Calculated properties

At the PET-OMAD-S (machine-learned potential) level, a (010)-oriented surface of InPt5 (Cmmm) (thickness t = 17.9 Å) shows a surface energy per unit area of 2.05 J/m2.
According to HISS, a (100)-oriented surface of F6Li2Pt (P42/mnm) (thickness t = 9.3 Å) (remark: doubtful: it includes the strain energy of another functional's geometry) has a surface energy per unit area of 1.28 J/m2.
At the DFT (PBEsol) level, a (010)-oriented surface of Pt2Se2Y7 (Imm2) (thickness t = 15.1 Å) shows a surface energy per unit area of 1.56 J/m2.
According to HISS, a (001)-oriented surface of Ga5MnSc6 (Immm) (thickness t = 20.8 Å) (remark: doubtful: it includes the strain energy of another functional's geometry) has a surface energy per unit area of 1.32 J/m2.
At the MS-PBEl level, a (10-10)-oriented surface of CoIrNb (P63/mmc) (thickness t = 10.9 Å) (remark: doubtful: it includes the strain energy of another functional's geometry) shows a surface energy per unit area of 2.59 J/m2.
According to PET-MAD-S 1.6 (machine-learned potential), the (11-20) surface of Mg2Pd3Sb (P-3m1) (4.5 Å film) has a surface energy per unit area of 0.93 J/m2.
At the HSE06 hybrid DFT level, a (10-10)-oriented surface of GeNi3Si2Ti3 (P-62m) (thickness t = 15.8 Å) (remark: doubtful: it includes the strain energy of another functional's geometry) shows a surface energy per unit area of 2.82 J/m2.
At the HSE12s level, a (100)-oriented surface of O6Ru2Zn (P42/mnm) (thickness t = 9.1 Å) (remark: doubtful: it includes the strain energy of another functional's geometry) shows a surface energy per unit area of 0.77 J/m2.
At the BEEF-vdW level, a (10-10)-oriented surface of Cu2Pt3 (P-3m1) (thickness t = 7.0 Å) (remark: doubtful: it includes the strain energy of another functional's geometry) shows a surface energy per unit area of 1.85 J/m2.
At the r2SCAN meta-GGA level, a (001)-oriented surface of Nb2Sn (I4/mmm) (thickness t = 9.1 Å) shows a surface energy per unit area of 3.15 J/m2.
At the HSE06 hybrid DFT level, a (110)-oriented surface of BeTe2Zn (I-42d) (thickness t = 8.3 Å) shows a surface energy per unit area of 0.34 J/m2.
At the r2SCAN meta-GGA level, a (100)-oriented surface of CeI4Sr (C2/c) (thickness t = 4.2 Å) shows a surface energy per unit area of 0.28 J/m2.
According to r2SCAN meta-GGA, a (010)-oriented surface of Fe4GaZn (C2/m) (thickness t = 8.1 Å) has a surface energy per unit area of 1.99 J/m2.
At the PET-OMAD-S (machine-learned potential) level, a (11-20)-oriented surface of HSSc (P-6m2) (thickness t = 5.2 Å) shows a surface energy per unit area of 1.50 J/m2.
At the HSE12s+SOC level, a (110)-oriented surface of GaGePt (F-43m) (thickness t = 6.3 Å) (remark: doubtful: it includes the strain energy of another functional's geometry) shows a surface energy per unit area of 1.11 J/m2.
According to vdW-DF2, a (11-20)-oriented surface of NiS6Ti3 (R-3) (thickness t = 8.6 Å) (remark: doubtful: it includes the strain energy of another functional's geometry) has a surface energy per unit area of 0.48 J/m2.
According to PET-OMat-S (machine-learned potential), a (11-20)-oriented surface of CN4Y5 (R-3m) (thickness t = 3.4 Å) has a surface energy per unit area of 1.51 J/m2.
At the HSEsol level, a (010)-oriented surface of Cd2HgS2Se (Imm2) (thickness t = 4.2 Å) (remark: doubtful: it includes the strain energy of another functional's geometry) shows a surface energy per unit area of 0.28 J/m2.
At the r2SCAN meta-GGA level, a (010)-oriented surface of AgInTe3Zn (Cm) (thickness t = 8.9 Å) shows a surface energy per unit area of 0.27 J/m2.
At the DFT-LDA level, a (010)-oriented surface of Cu2S3SiTeZn (Cm) (thickness t = 11.3 Å) (remark: doubtful: it includes the strain energy of another functional's geometry) shows a surface energy per unit area of 0.75 J/m2.
According to r2SCAN+rVV10, the (010) surface of FeSbSe (P21/c) (12.1 Å film) has a surface energy per unit area of 1.24 J/m2.
At the r2SCAN+SOC level, the (100) surface of IrCu (P4/nmm) (10.8 Å film) (remark: doubtful: it includes the strain energy of another functional's geometry) shows a surface energy per unit area of 2.54 J/m2.
According to r2SCAN+D3(BJ)-ATM, a (100)-oriented surface of Br4InK3 (I4/mmm) (thickness t = 9.8 Å) has a surface energy per unit area of 0.17 J/m2.
According to PET-OMat-S (machine-learned potential), a (110)-oriented surface of HfMnRhTi (P4mm) (thickness t = 10.9 Å) has a surface energy per unit area of 2.11 J/m2.
According to DFT (PBEsol), a (11-20)-oriented surface of BaS3Sc2 (P-3m1) (thickness t = 9.5 Å) has a surface energy per unit area of 0.86 J/m2.
According to rev-vdW-DF2, a (110)-oriented surface of Al2LaPt3 (Cmcm) (thickness t = 19.0 Å) (remark: doubtful: it includes the strain energy of another functional's geometry) has a surface energy per unit area of 1.72 J/m2.
At the DFT (PBEsol) level, the (111) surface of EuPd3 (Pm-3m) (4.7 Å film) shows a surface energy per unit area of 1.24 J/m2.
According to HSE06 hybrid DFT, a (001)-oriented surface of Au5Sn4 (I4/m) (thickness t = 8.1 Å) (remark: doubtful: it includes the strain energy of another functional's geometry) has a surface energy per unit area of 0.50 J/m2.
At the HSEsol+SOC level, a (100)-oriented surface of AgF6V (C2/m) (thickness t = 7.8 Å) (remark: doubtful: it includes the strain energy of another functional's geometry) shows a surface energy per unit area of 0.06 J/m2.
At the PET-MAD-S 1.6 (machine-learned potential) level, a (110)-oriented surface of Mg2RhZr (P4mm) (thickness t = 6.9 Å) shows a surface energy per unit area of 1.27 J/m2.
At the N12 level, a (100)-oriented surface of BeHgTe5Zn3 (Imm2) (thickness t = 6.4 Å) (remark: doubtful: it includes the strain energy of another functional's geometry) shows a surface energy per unit area of 0.22 J/m2.
According to HISS+SOC, the (11-20) surface of BaCaAs2 (P-6m2) (14.2 Å film) (remark: doubtful: it includes the strain energy of another functional's geometry) has a surface energy per unit area of 0.81 J/m2.